Computed values

## Pd₃Mg₂Sb(10-10) surface in P-3m1, t_film = 11.7 Å
r2SCAN results
mean nearest-neighbour distance: 2.688 Å
extent of the slab's atomic coordinates along the surface normal: 10.59 Å
smallest interatomic separation: 2.520 Å